crystal  space group  theory  calculated smallest direct gap [eV]
monoclinic BeHg4Te5  Cm, No. 8  HSE06  0.498